Task: estimate the PBEsol on HSE06 geometries result for the Mg_Zr–Ge_Zr center in monoclinic ZrO2 (charge -1, spin 1/2, about C1 symmetry, nucleus: Zr with 7 O at 2.05 to 2.31 Å, 3.64 Å from the atom with the most spin) (remark: this charge is never the stable one; the isotropic part is numerically unsure by about 3 MHz; the isotropic part lacks core polarization).
Answer: ⁹¹Zr isotropic hyperfine coupling constant 3.93 MHz

Task: estimate the r2SCAN on HSE06 geometries result for the N_O–F_O center in ZrHfO4 (space group Pc) (polar orthorhombic phase, Hf and Zr in alternate (001) planes, charge -1, spin 1/2, on the O site with 1 Hf and 2 Zr at a mean 2.11 Å and the O site with 2 Hf and 2 Zr at a mean 2.19 Å, about C1 symmetry, nucleus: Zr with 7 O at 2.08 to 2.21 Å, 3.31 Å from the atom with the most spin) (remark: hardly checked against measurements for such a metal; much of the isotropic part may be the PAW potential's error; the isotropic part is numerically unsure by about 3 MHz; the orbital term is left out, and may be large; the isotropic part lacks core polarization; in a test radical the isotropic part was over 25% off the all-electron value).
Answer: ⁹¹Zr isotropic hyperfine coupling constant 22.2 MHz